First-principles data

At the PBE0-D3(BJ)//ωB97X-D3(BJ) level, the gas-phase dissociative ionization e⁻ + WOCl4(NHMe2) → WOCl3(NHMe2) + Cl⁺ + 2 e⁻ (remark: not checked against measurements) shows a thermochemical threshold E_th(0 K) of 15.31 eV.